First-principles data

Crystal; Space group; System; Method; Remark; Result
orthorhombic Bi8Pt7AlYb8; Fmm2, no. 42; near configuration; r2SCAN; -; shortest distance between the two Al atoms 4.781 Å
Au4Ag3Sn2; C2/m; -; PBEsol; -; energy of formation -0.1 eV per atom
tetragonal Mo4Ta5Hf; P4/mmm, no. 123; (1 1 0) surface, d_slab = 6.8 Å; r2SCAN; -; surface energy 2.7 J/m²
cubic Ag5La; F-43m, no. 216; neutral antisite La on the Ag sublattice (16-fold site), supercell of 24 atoms; PBEsol; -; density of states within about 0.4 eV of the Fermi level 0.577 states/eV per atom
BaAcO2I; I4mm; -; PBEsol; -; theoretical band gap 3.2 eV
monoclinic W4B3; C2/m, no. 12; -; PBEsol; -; elastic Debye temperature 466.1 K
tetragonal Al2Ru3Mo; P4/mmm, no. 123; (1 0 1) surface, d_slab = 8.5 Å; HISS; -; theoretical band gap 0.0 eV
cubic MnMoWV; F-43m, no. 216; neutral antisite vanadium on the Mn sublattice, supercell of 32 atoms; r2SCAN; doubtful: the moment doesn't fit the electron count, so bands are partly filled on this k-mesh; "net spin moment of the cell 2.889 μB; largest spin moment on one atom 1.990 μB"
tetragonal Co2VMg; P4/mmm, no. 123; (1 1 0) surface, d_slab = 4.0 Å; r2SCAN; doubtful; surface energy 2.0 J/m²
trigonal Zr3SSe4Te; P3m1, no. 156; I substitutional on S, 1/4 substitution; r2SCAN+rVV10; -; density of states within about 0.4 eV of the Fermi level 0.246 states/eV per atom
YFe2Ge2; I4/mmm; As substituting for Ge, 10% As; PBEsol; -; "density of states within about 0.4 eV of the Fermi level 0.942 states/eV per atom; spin polarisation near the Fermi level -19.62 %; largest spin moment on one atom 0.629 μB"
Al2PAs; Pca21; (100) surface, 3.4 Å film; r2SCAN; -; surface energy 0.5 J/m²